Simulation summary

[MACE-MPA-0 (machine-learned potential)] BrClILa in #6, 3 + 3 superlattice: formation energy = -2.16 eV per atom
[SevenNet-l3i5 (machine-learned potential)] Cu₂O₃Pb in #59: elastic Debye temperature = 203.2 K